PBE run on W4Al4BiSb3 (space group Imm2, No. 44) finished: atomic volume = 17.8 Å³/atom
rigid-ion Morse (force field) run on SrCaSn2O6 (space group Fm-3m, No. 225) finished: bulk modulus B0 = 157 GPa
LDA run on InGaSeTe (space group R3m), sheet, 3 layers (remark: doubtful) finished: electron affinity = 5.13 eV
PBE run on rock-salt magnesium selenide finished: cell parameter a = 5.508 Å, mass density = 4.105 g/cm3, average nearest-neighbor distance ⟨dNN⟩ = 2.754 Å, mean interatomic distance between selenium and its 6 nearest neighbouring atoms = 2.754 Å [experiment: a = 5.462 Å (rock salt), density 4.21 g/cm³ (rock salt)]
PBEsol run on BeO (space group P42/mnm), neutral Be vacancy, 32-atom cell finished: total spin moment per cell = 2 Bohr magnetons, largest atomic spin magnetic moment = 0.335 Bohr magnetons
PBE run on rhodium metal, film with its surfaces parallel to the (001) planes, about 12 Å thick, with Co for the outermost Rh finished: DOS within ~0.2 eV of EF = 1.438 states/eV per atom, degree of spin polarisation around EF = -27.53 %, largest atomic spin magnetic moment = 2.078 Bohr magnetons
SevenNet-l3i5+D3(BJ) (machine-learned potential) run on Al2GeSiO7 (space group Cm, No. 8) finished: atomic volume = 10.5 Å³/atom
vdW-DF run on CoAg2Cu (space group Cm, No. 8), neutral missing Cu atom (next to 5 Ag, 2 Co and 5 Cu), 24-atom cell, from the pure elements (remark: doubtful: it includes the strain energy of another functional's geometry) finished: formation enthalpy = 0.53 eV
LDA run on hafnia (space group Pbca, No. 61), (0 0 1) surface, 10.2 Å film finished: E_vac − E_VBM = 7.60 eV
MACE-MPA-0 (machine-learned potential) run on GdFe2Ge2 (space group I4/mmm) (remark: doubtful: it relaxed to a cell whose proportions differ from the given one's by over 8%) finished: atomic volume = 16.2 Å³/atom
PBE+D3(BJ) run on P4Se5S (space group Cm, No. 8) finished: atomic volume = 20.6 Å³/atom
PET-MAD-S 1.6 (machine-learned potential) run on Cs2Pd3S4 (space group Fmmm, No. 69) finished: bulk modulus B0 = 26 GPa
LDA run on Bi3SbSeTe5 (space group Cm), (010) surface, 6.5 Å film (remark: doubtful: the cells may differ in a second way, such as a distortion that only some of them made, so their differences needn't come from the stated change) finished: surface formation energy = 0.56 J/m2
LDA run on beta-Ga2O3 (space group C2/m), (100) surface, 5.9 Å film finished: surface formation energy = 0.71 J/m2
PBE run on TiWAl6 (space group C2/m, No. 12), neutral missing Al atom (next to 8 Al, 2 Ti and 2 W), 24-atom cell, from the pure elements finished: formation enthalpy = 1.61 eV
r2SCAN+D3(BJ) run on yttrium monobromide (space group P-3m1, No. 164), La replacing Y, 25% La finished: DOS within ~0.4 eV of EF = 0.975 states/eV per atom
r²SCAN run on SnSiGe2O8 (space group Pmmm) (remark: doubtful: it includes the strain energy of another functional's geometry) finished: ΔHf = -2.01 eV atom⁻¹
r²SCAN run on WMoRu6 (space group P-6m2), Ag substituting for Ru (site 1 of 2), 8.33% Ag finished: DOS within ~0.4 eV of EF = 0.791 states/eV per atom
r2SCAN+D4 run on CdO (space group F-43m), (110) surface, 9.1 Å film finished: theoretical E_gap = 0.78 eV [experiment: bulk CdO (phase not stated): optical gap 2.1 eV (table mostly from optical gaps)]
PBE run on t-tellurium, (0001) surface, 6.0 Å film finished: electron affinity = 5.20 eV [experiment: Te (P3121): electron affinity 4.6 eV]
PBEsol run on Li2H4O2BrCl (space group P21/m, No. 11) finished: bulk modulus B0 = 28 GPa
PBE run on ScAlN2, film with its surfaces parallel to the (11-20) planes, about 8 Å thick ({110} on the underlying cubic axes) finished: E_vac − E_VBM = 3.66 eV
r2SCAN+D3(BJ) run on HfSiN2O (space group P21), In substituting for Si, 1 in 6 (remark: doubtful: it includes the strain energy of another functional's geometry) finished: substitution energy = 5.82 eV
PBE run on rock-salt hafnium mononitride, (0 0 1) surface, 9.1 Å film finished: surface formation energy = 1.50 J/m2